First-principles data

Crystal & System & Theory & Remark & Quadrupole coupling C_Q of ¹⁷O [MHz] \\
\hline
a-InZnO (In:Zn = 1:3) & O atom (bonded to 2 In and 2 Zn; 3.69 Å from the defect) at an O vacancy holding one H (charge -1; as H on metal; the missing O was bonded to 1 In and 3 Zn; nearest metals In at 1.7 Å, Zn at 1.9 Å, Zn at 2.0 Å, Zn at 2.2 Å and Zn at 3.1 Å) & HSE06 on r²SCAN geometries & such values missed their lab check; a learned potential made the glass; it may ionize in a larger cell; metals trap two of the electrons, and in HSE06 such forms are almost never as stable as charge +1 & 2.94 \\